DFT results

hybrid DFT (HSE06) predicts that In2AgNaS4 in I-4 (on the lattice of NaAgGa2S4) has a mean distance to the nearest neighbour of 2.430 Å and a mean distance from the In site to its 4 nearest neighbours of 2.405 Å.
DFT (LDA) predicts that CuGeSbTe in R3m (+1.2% shear strain between [0001] and [11-20]) has a density of states within about 0.2 eV of the Fermi level of 0.213 states/eV per atom and a mean Fermi velocity of 5.024 10⁵ m/s.
DFT (PBEsol) gives Sn3Ge3Si2 in R3m a volume of 26.2 Å³ per atom.
DFT (r2SCAN) predicts that cubic tantalum monocarbide (+3% uniaxial strain along [110]) (remark: doubtful) has an energy relative to the unstrained cell of 13.99 meV/atom.
DFT (PBEsol) predicts that wurtzite beryllium selenide (+3% biaxial strain in the (11-20) plane, other dimensions held) has an energy relative to the unstrained cell of 16.04 meV/atom and a mean in-plane stress, positive in tension of 5.369 GPa.
hybrid DFT (HSE06) predicts that SnZnLi2S3Se in P1 has a computed smallest direct gap of 3.122 eV and a hole mass (harmonic mean over directions) of 0.608 m_e.
DFT (PBEsol) gives Mg2NaCsAs2 in P4mm (on the lattice of CsNaMg2P2) a computed smallest direct gap of 0.948 eV.
DFT (PBEsol) predicts that CuIn5S4Se4 in P-42m (remark: without LO-TO splitting) has a top optical phonon of 312 cm⁻¹.
DFT (PBEsol) gives ZnIrCu2 in P4/mmm an elastic Debye temperature of 349.0 K.
rev-vdW-DF2 gives Sn3As4 in P-43m an energy of formation of -0.03 eV per atom.
Experimentally, unstrained Bi2Ti4O11 (monoclinic, C2/c) has an optical gap of 3.24 eV (powder, UV-Vis diffuse reflectance). hybrid DFT (HSE06) predicts that Bi2Ti4O11 in C2/m (+2% biaxial strain in the (001) plane) has a computed band gap of 3.57 eV.
hybrid DFT (HSE06) predicts that Cu3AsTe4 in I-42m (+2% uniaxial strain along [100], other dimensions held) has a computed band gap of 0.00 eV.
DFT (PBEsol) gives CaPtPb2O6 in Cmmm (at 7.5 GPa) a density of states within about 0.2 eV of the Fermi level of 0.203 states/eV per atom.
vdW-DF-cx predicts that AuBrCl in P21/m has an energy of formation of -0.27 eV per atom.
SevenNet-l3i5 (machine-learned potential) gives Cu4TeSe5 in I4/m an elastic constant C44 of 18.10 GPa, a Poisson's ratio (Hill average) of 0.351, a longitudinal speed of sound in a polycrystal of 4.030 km/s, a transverse speed of sound in a polycrystal of 1.932 km/s and an elastic Debye temperature of 243.7 K.
DFT (r2SCAN) gives Sr3S2Se in P-3m1 a hole mass (harmonic mean over directions) of 0.585 m_e.
DFT (PBEsol) predicts that Pb4Cd2Se5Te in P-3m1 has a shear modulus (Hill average) of 26.44 GPa, a Young's modulus (Hill average) of 68.68 GPa, an elastic constant C11 of 89.35 GPa, an elastic constant C12 of 37.70 GPa and an elastic constant C13 of 44.08 GPa.
WC predicts that SrAlO3 in Pm-3m (+4.5% shear strain between [110] and [001]) has a lowest optical phonon at the zone centre (negative if imaginary) of 188.7 cm⁻¹.
rev-vdW-DF2 gives tetraarsenic triselenide in R-3m (+0.75% uniaxial strain along [1-100]) a lowest optical phonon at the zone centre (negative if imaginary) of 36.63 cm⁻¹.
DFT (r2SCAN) predicts that YLaLi2Te4 in P2/m has a lattice constant a of 7.549 Å, a lattice constant b of 4.456 Å, a lattice constant c of 7.726 Å, a density of 5.110 g/cm³, a mean distance to the nearest neighbour of 3.085 Å and a β of the conventional cell of 109.9 °.
DFT (r2SCAN) gives In3Co3Pd2 in P-62m an energy of formation of 0.00 eV per atom.
DFT (r2SCAN) gives Sn3TiO8 in C222 a volume of 13.2 Å³ per atom.
Measurements on unstrained Li2MnSnSe4 (orthorhombic) find a band gap of 2.03 eV. PBEsol+DMFT predicts that Li2MnSnSe4 in I-4 (-1.5% biaxial strain in the (001) plane) has a computed band gap of 2.06 eV.
DFT (r2SCAN) gives VNbCaO6 in Cm a mean distance from V to its 5 nearest neighbours of 1.861 Å and a mean distance from Nb to its 5 nearest neighbours of 1.959 Å.